Au₃Si₂Zn₃ (Pmmm), at 8 GPa by PBEsol → a-axis length 3.924 Å, lattice parameter b 3.955 Å, lattice parameter c 7.517 Å, calculated density 12.00 g/cc, average nearest-neighbor distance 2.706 Å